With PET-OMAD-S (machine-learned potential), we obtain for a P-on-N substitution (next to 1 Ga and 3 In) in monoclinic InGaNAs (Cm) (1 in every 8 substituted) a substitution energy of -0.27 eV. With SevenNet-l3i5+D3(BJ) (machine-learned potential), we obtain for a 2D form of monoclinic SnSSe (C2/m) (1 layer thick) a formation energy of -0.37 eV/atom. With mBJ, we obtain for Pb3Nb2O8 (R-3m) a hole mass (harmonic mean over directions) of 1.134 m_e. Calculations on La2PdSi3 (Fmmm) with HISS yield a density of states within about 0.4 eV of the Fermi level of 0.374 states/eV per atom.